CrMoO8Sr4 [Cmmm] by r2SCAN (remark: doubtful) → energy of mixing from Sr2MoO4 and Sr2CrO4 in the I4/mmm structure -77.55 meV/atom